- NbCaO3 (Imma, orthorhombic): r2SCAN D_calc 4.87 g/cm3, ΔE vs. competing phases 81 meV per atom, atomization energy per atom 6.45 eV/atom, D(EF) 0.32 per eV per atom
- ZnRbAs (P63/mmc, hexagonal): r²SCAN+rVV10 D_calc 4.50 g/cm3, ΔE vs. competing phases -84 meV per atom, atomization energy per atom 2.43 eV/atom
- Rh2HoSi2 (I4/mmm, tetragonal): r2SCAN D_calc 8.82 g/cm3, ΔE vs. competing phases -102 meV per atom, D(EF) 0.43 per eV per atom
- Cs2TeO3 (P-3, trigonal): r2SCAN D_calc 4.58 g/cm3, ΔE vs. competing phases -122 meV per atom, atomization energy per atom 3.64 eV/atom
- InPdTh (P-62m, hexagonal): r2SCAN D_calc 10.75 g/cm3, ΔE vs. competing phases -54 meV per atom, atomization energy per atom 4.95 eV/atom, D(EF) 0.48 per eV per atom
- W3Nb5Li5O24 (P1, triclinic): r2SCAN D_calc 5.67 g/cm3, ΔE vs. competing phases 17 meV per atom, atomization energy per atom 6.20 eV/atom
- NiK2P2 (Cmcm, orthorhombic): r2SCAN D_calc 2.71 g/cm3, atomization energy per atom 3.21 eV/atom
- FeB-type ThSi: r2SCAN D_calc 8.85 g/cm3, ΔE vs. competing phases -29 meV per atom, atomization energy per atom 6.02 eV/atom, D(EF) 0.55 per eV per atom [measured: density 9.03 g/cm³]
- PaGeS (P4/nmm, tetragonal): r2SCAN D_calc 9.12 g/cm3, ΔE vs. competing phases 17 meV per atom, atomization energy per atom 5.70 eV/atom, D(EF) 1.13 per eV per atom
- HgEr4Pb4S11 (C2/m, monoclinic): PBEsol D_calc 7.13 g/cm3
- PdSr2H4 (Pnma, orthorhombic): r2SCAN D_calc 4.68 g/cm3, ΔE vs. competing phases 1 meV per atom
- VLiRb2O4 (Cc, monoclinic): r²SCAN+rVV10 D_calc 3.79 g/cm3, ΔE vs. competing phases 25 meV per atom, atomization energy per atom 4.90 eV/atom